formula	space group	system	functional	VBM depth below vacuum [eV]	experiment
geikielite (magnesium metatitanate)	R-3	(0001) facet, 13.9 Å thick	r²SCAN+rVV10	6.0	-
SnO2	P-3m1	sheet, 2 layers	r²SCAN+D3(BJ)	8.7	SnO2 (P42/mnm): ionisation energy 7.9 eV
chalcopyrite copper aluminum sulfide	-	(110) facet, 7.5 Å thick	DFT-PBE	5.5	-
Si3H	-	two-dimensional (2D) nanosheet, F-terminated in place of the outermost H	WC	6.6	-